Simulation summary

Calculations on H trapped at a vacancy of N in trigonal vanadium nitride (V2N) in P-31m, #162 (energetically most favorable N site) with RPBE on rescaled r2SCAN geometries (remark: not checked against measurements) yield a log10 of the vacancies per host atom needed to trap half of the H (100 °C) of -8.4, a log10 of the vacancies per host atom needed to trap half of the H (400 °C) of -4.9 and a log10 of the vacancies per host atom needed to trap half of the H (800 °C) of -3.2.

Calculations on H trapped at a vacancy of C in hexagonal vanadium aluminum carbide (V2AlC) in P63/mmc, #194 with r2SCAN+rVV10 on rescaled r2SCAN geometries (remark: not checked against measurements) yield a log10 of the vacancies per host atom needed to trap half of the H (100 °C) of -16.7, a log10 of the vacancies per host atom needed to trap half of the H (400 °C) of -9.3 and a log10 of the vacancies per host atom needed to trap half of the H (800 °C) of -5.9.